Crystal  Case  Method  Remark  net Bader charge on the lower Al₃Sc per unit interface area [e/nm²]  Bader-partitioned net charge per unit area of the upper NiSi₂ [e/nm²]
the L12 Al3Sc(111) / Si-terminated fluorite NiSi2(111) junction  listed from the bottom up, matched at 3:7 surface cells, strained by up to 0.3%, each crystal's close-packed rows turned from the last one's by 11°  r²SCAN  an idealized interface  6.1  -6.1